Simulation summary

compound & system & theory & remark & result \\
\hline
N$_{2}$ interstitial in amorphous InGaZnO$_{4}$ with a low mass density of 5.53 g cm⁻³ & mean over sites beside voids & r2SCAN + transition-state theory & a learned potential made the glass; not checked against measurements; a lower hop is often missed; one hop doesn't show how mobile it is & lg of the lowest-barrier N$_{2}$ hop rate in s⁻¹ at 100 °C and charge 0 -11.9; lg of the lowest-barrier N$_{2}$ hop rate in s⁻¹ at 250 °C and charge 0 -5.3; lg of the lowest-barrier N$_{2}$ hop rate in s⁻¹ at 400 °C and charge 0 -1.7 \\
chlorine incorporated in place of oxygen in an amorphous oxide of In, Ga and Zn in the atomic ratio 5:1:3 & mean over sites & r2SCAN + transition-state theory & a learned potential made the glass; not checked against measurements; a lower hop is often missed; one hop doesn't show how mobile it is & log10 of the lowest-barrier Cl jump rate, s⁻¹, charge state +1, T = 100 °C -4.3; log10 of the lowest-barrier Cl jump rate, s⁻¹, charge state +1, T = 250 °C 0.6; log10 of the lowest-barrier Cl jump rate, s⁻¹, charge state +1, T = 400 °C 3.3 \\